First-principles data

When LiCuZnHfS4 in P222 (+2% uniaxial strain along [010]) is calculated with HLE16, the reciprocal of the direction-averaged inverse hole effective mass is 2.728 m_e. When ordered Na2Li2Hf0.5Ti0.5O4 in P-1 is calculated with LAK (remark: doubtful), the reciprocal of the direction-averaged inverse hole effective mass is 1.408 m_e. We ran PBEsol on Rb2CaPbBr6 in Fm-3m (on the lattice of Cs2CaPbBr6) and found that its reciprocal of the direction-averaged inverse hole effective mass is 1.039 m_e. We ran r2SCAN on β-MgMoO4 in C2/m (+3% uniaxial strain along [100]) (remark: doubtful) and found that its reciprocal of the direction-averaged inverse hole effective mass is 5.772 m_e. When C6H6N2O2Se in P-1 is calculated with LDA, the reciprocal of the direction-averaged inverse hole effective mass is 3.097 m_e. When PbMg2Se2Te in Immm (+2.25% uniaxial strain along [001], other dimensions held) is calculated with PBEsol, the reciprocal of the direction-averaged inverse hole effective mass is 0.133 m_e, the ΔE vs. the undeformed cell is 3.953 meV/atom and the axial stress under uniaxial loading (tensile positive) is 2.200 GPa. We ran r2SCAN+rVV10 on C10H6Ga2F4N4 in C2/m (+1.5% uniaxial strain along [001]) (remark: doubtful) and found that its reciprocal of the direction-averaged inverse hole effective mass is 3.325 m_e. When ordered LiMg0.5Zn0.5F3 in P4/mmm is calculated with rev-vdW-DF2 (remark: doubtful), the reciprocal of the direction-averaged inverse hole effective mass is 1.145 m_e. When Al7P6Sb in Cm is calculated with TASK, the reciprocal of the direction-averaged inverse hole effective mass is 0.366 m_e. We ran HSE06 on NaHgF3 in R3c (remark: doubtful) and found that its reciprocal of the direction-averaged inverse hole effective mass is 2.181 m_e. When In2TiF6 in P-3m1 is calculated with TM, the reciprocal of the direction-averaged inverse hole effective mass is 1.798 m_e. When BaCdAsF in P4/nmm (-1.5% uniaxial strain along [001]) is calculated with r2SCAN, the reciprocal of the direction-averaged inverse hole effective mass is 0.425 m_e. When ordered MgMnS1.5Se0.5 in R3m (on the lattice of Mg2Cd2S3Se) is calculated with PBEsol, the reciprocal of the direction-averaged inverse hole effective mass is 0.419 m_e and the largest atomic spin magnetic moment is 4.337 Bohr magnetons. When AuInS2 in P4_2/m (-0.5% biaxial strain in the (001) plane) is calculated with LAK (remark: doubtful), the reciprocal of the direction-averaged inverse hole effective mass is 1.596 m_e. We ran r2SCAN on Sn3Sc2Se6 in P-31m and found that its reciprocal of the direction-averaged inverse hole effective mass is 1.145 m_e. We ran AM05 on CsNa2TaSe4 in I-42m and found that its reciprocal of the direction-averaged inverse hole effective mass is 1.208 m_e, its VRH shear modulus G is 6.76 GPa, its isotropic Young's modulus in the Voigt–Reuss–Hill (VRH) scheme is 17.91 GPa, its elastic stiffness constant C11 is 35.37 GPa and its elastic stiffness constant C12 is 15.09 GPa. When ZrMnO4 in P2_1/c (at 1.5 GPa) is calculated with PBEsol, the reciprocal of the direction-averaged inverse hole effective mass is 2.333 m_e and the largest atomic spin magnetic moment is 2.609 Bohr magnetons. When ordered MgSe0.125Te0.875 in Fmm2 (+0.75% biaxial strain in the (100) plane) is calculated with r2SCAN+D3(BJ), the reciprocal of the direction-averaged inverse hole effective mass is 0.738 m_e. We ran LDA on C7H3F2As in P2_1/m and found that its reciprocal of the direction-averaged inverse hole effective mass is 3.086 m_e. We ran r2SCAN on orthorhombic AgCNS in Pnnm (+2% uniaxial strain along [001], other dimensions held) and found that its reciprocal of the direction-averaged inverse hole effective mass is 0.978 m_e, its ΔE vs. the undeformed cell is 0.328 meV/atom and its axial stress under uniaxial loading (tensile positive) is 0.379 GPa. When CH4N2S in P2_12_12 is calculated with TASK (remark: doubtful), the reciprocal of the direction-averaged inverse hole effective mass is 2.091 m_e. We ran r2SCAN+SOC on C10H10Br2N2Pd in C2/m and found that its reciprocal of the direction-averaged inverse hole effective mass is 4.827 m_e. When ordered RbTe0.5Se0.5S2 in P1 is calculated with r2SCAN (remark: doubtful), the reciprocal of the direction-averaged inverse hole effective mass is 1.432 m_e. When ordered Sr0.5Ca0.5SO4 in R-3 (+1.6% uniaxial strain along [0001]) is calculated with PBEsol, the reciprocal of the direction-averaged inverse hole effective mass is 2.597 m_e, the ΔE vs. the undeformed cell is 0.293 meV/atom and the axial stress under uniaxial loading (tensile positive) is 0.723 GPa.